First-principles data

We ran DFT-HSE06 on the point defect Li_In in bixbyite indium oxide in #206 (In position of site symmetry C2, defect charge -2) (remark: rough, as an atom is too loosely held to be harmonic) and found that its spring constant along the Li–O axis for each of the 2 nearest O atoms is 0.3 eV/Å², its spring constant for stretching between lithium and the 3rd to 4th closest oxygen atoms is -1.0 eV/Å² and its Li–O stretching force constant for the 5th to 6th nearest O atoms is -1.0 eV/Å². We ran DFT-HSE06 on the point defect Li_In in ZnInGaO4 (indium gallium zinc oxide) in #160 (ordered model, q = -2) (remark: rough, as an atom is too loosely held to be harmonic) and found that its spring constant along the Li–O axis for each of the 3 nearest O atoms is -0.8 eV/Å² and its Li–O stretching force constant for the 4th to 6th nearest O atoms is -0.9 eV/Å².